Ti2BeAl2 in I4/mmm
functional: r²SCAN
remark: the magnetic order is undecided
net magnetization: 0.22 μB/atom

RbNaNb₂O₆ in #38
functional: G0W0@r2SCAN
lowest direct QP gap from one-shot GW starting from r2SCAN: 3.76 eV
G₀W₀/r²SCAN gap difference E_g(direct) − E_g(fundamental): 0.53 eV

scandium oxyfluoride in #59
functional: r2SCAN+D4
remark: without LO-TO splitting
highest Γ-point phonon frequency: 622 cm^-1

SrBe(CO₃)₂ in #5
functional: r2SCAN, static, by perturbation theory
static powder d_eff: 1.46 pm/V
static SHG d_max (parallel polarizations): 2.01 pm/V